We ran r2SCAN+U+rVV10 on Tl2AgVCl6 (space group C2/m, #12) and found that its effective hole mass parallel to b is 7.9 mₑ, its effective mass of holes at 11° to the c-axis is 11 mₑ and its m_h* (11° from a*) is 19 mₑ.